DFT results

DFT (PBEsol) predicts that orthorhombic EuCuGa<sub>2</sub> (#63) has a net spin moment of 1.73 Bohr magnetons per atom.